Simulation summary

Calculations on ClLiO4 [Cmcm, orthorhombic] (species: O2, start: crystal) with DFT (r2SCAN) yield a first-step weight loss due to O2 release of 60.2 %.